amorphous-phase InGaZnO₄, Ga atom (bonded to 4 O at 1.83 to 1.90 Å), defect-free, quenched sample 7 by LAK on r2SCAN geometries (remark: such values missed their lab check; a learned potential made the glass) -> ⁷¹Ga quadrupole coupling C_Q (eQV_zz/h) -14.4 MHz